According to PBEsol on r²SCAN geometries, Os dissolved in hexagonal Pd2Si (dipalladium silicide) [P-62m, hexagonal] (chemical potentials bounded by the elemental phases or spontaneous vacancy formation, competing compounds not considered) (remark: the same calculation in r2SCAN missed its lab check) has a Q (V_Pd mechanism, equilibrium, Pd-rich, from the most stable site) of 3.14 eV and an equilibrium E_a for Pd-vacancy-assisted diffusion from the ground-state site, Si-rich of 1.99 eV.